First-principles data

orthorhombic dicesium trisulfide (Cs2S3) (Cmc2_1, no. 36) / DFT-PBEsol (remark: without LO-TO splitting) / top optical phonon: 460 cm-1